First-principles data

According to r²SCAN+rVV10, PaOBr [P2/m] has a calculated minimum direct band gap of 0.31 eV and a calculated band gap including spin-orbit coupling of 0.23 eV.
According to hybrid DFT (HSE06), MoSnSr2O6 [P21/c] has a calculated minimum direct band gap of 1.41 eV.
At the DFT (r2SCAN) level, Sr5Ge2As [I4/mcm] shows a calculated minimum direct band gap of 0.49 eV.
At the GW (G0W0 from r²SCAN) level, Ag2SrBaP2 [P-3m1] shows a calculated minimum direct band gap of 1.12 eV, a quasiparticle weight at the valence band maximum of 0.76, a quasiparticle weight at the conduction band minimum of 0.77, a calculated band gap including spin-orbit coupling of 0.91 eV and a calculated smallest same-k valence-to-conduction gap with SOC of 1.11 eV.
At the G0W0 from HSE06 level, BaV2O6·H2O [P212121] (r2SCAN-optimized structure) shows a calculated minimum direct band gap of 5.79 eV.
According to GW (G0W0 from r²SCAN), cuprite (cuprous oxide) has a calculated minimum direct band gap of 1.75 eV, a quasiparticle weight at the valence band maximum of 0.68, a quasiparticle weight at the conduction band minimum of 0.70, a calculated band gap including spin-orbit coupling of 1.67 eV and a calculated smallest same-k valence-to-conduction gap with SOC of 1.67 eV. Measurements on Cu2O (Pn-3m) find a band gap of 2.1 eV (298 K) and a band gap of 2.06 eV (cuprite).
At the hybrid DFT (HSE06) level, KF5 [P-1] shows a calculated minimum direct band gap of 4.14 eV and a calculated band gap including spin-orbit coupling of 4.14 eV.
At the hybrid DFT (HSE06) level, MnOF2 [P21/c] shows a calculated minimum direct band gap of 1.98 eV.